IrCu in Cmmm by DFT-PBEsol → average volume per atom 13 Å³ per atom
Ta₂TiVC₄ in P2/m, (001) plane strained biaxially by +1% by DFT-PBE → average volume per atom 11 Å³ per atom